DFT results

A sheet of HfTeS was studied in GGA-PBEsol (remark: doubtful: the cell and its end members may not have kept one structure), where its alloy formation energy referenced to the corresponding HfS₂ and HfTe₂ sheets equals 11.45 meV per atom.